At the transition-state theory on optB88-vdW//r2SCAN+rVV10 (no better than guessing on published processes) level, the initial uptake of tricarbonyl(trimethylenemethane)ruthenium after the inhibitor acetic acid (100 Pa; a layer with a one-molecule gap in each cell wherever it stays) on H-terminated Si(100)-(2×1) (one H per dimer atom) vs. a-SiO2 (4.1 OH/nm²) (10 Pa precursor partial pressure) (remark: r2SCAN+rVV10 missed its lab check on sticking probabilities; first steps on ideal surfaces, not a film's selectivity; one patch of a glass that a learned potential made; the reference surface relaxed to a lower form; the slab has a lower form; this approach missed its lab check on selectivity; uptake on H-terminated Si is rough) shows a log10 of the ratio of the uptake rate on H-terminated Si to that on SiO2 at 150 °C of -4.7.